Calculated properties

With HSE06-D3(BJ)//r2SCAN+rVV10 with a ωB97M-V cluster correction, we obtain for the reaction O-SiMe(OMe)2* + H2O → O-SiMe(OH)(OMe)* + MeOH (co-reactant's ligand exchange; following O-H* + SiMe(OMe)3 → O-SiMe(OMe)2* + MeOH; the grafted Si is bonded to one O of the surface) on (101) surface of α-cristobalite SiO2 with 4.9 Q³ silanols per nm² (simulation box cross-sectional area: 1.63 nm2) (remark: r2SCAN+rVV10 missed its lab check on barriers; a higher saddle may lie on the way) an E_act (adsorbed reactants → TS) of 1.39 eV, an E_TS relative to the separated reactants of 0.69 eV and a ΔE‡_rev (adsorbed products → TS) of 1.37 eV.